compound, case, theory, remark, decadic logarithm of the Eyring–Polanyi rate per bond in s⁻¹ at 80 °C with etchant at 1 mol dm⁻³
F⁻-induced Si–C bond rupture in Si(CH2SiH3)F2-CH2SiH3 (a molecular model of SiC or SiCO) in aqueous media, "extra explicit waters: 3, etchant: 1 M, mechanism: associative", LC-ωPBE-D3(BJ)/SMD//B3LYP-D4, "this method missed its lab check; the change with temperature is unreliable; B3LYP-D4 and ωB97M-V disagree, so the saddle may be misplaced", -14.8